At the r²SCAN+U level, trigonal Mg<sub>7</sub>Ni<sub>5</sub>O<sub>9</sub>(OH)<sub>3</sub>F<sub>3</sub> (P3m1) (remark: the magnetic order is undecided) shows a net spin moment of 0.00 μ_B/atom.